Calculated properties

When triethylaluminium adsorbed on a full inhibitor layer of (dimethylamino)trimethylsilane (bound by SiMe3(NMe2) + H* → SiC3H9* + C2H7N; 0.7 per nm²) on SiOCH model surface of methylated a-SiO2 (2.8 Si-CH3/nm², 1.4 OH/nm²) (cell footprint 1.45 nm², gas pressure set to 10 Pa) is calculated with transition-state theory on ωB97M-V//r²SCAN+rVV10 (remark: not checked against measurements; one patch of a glass that a learned potential made; the slab may have a lower form; with estimated vibrations), the lg θeq for molecular adsorption at 250 °C, with no reactions considered is -6.9.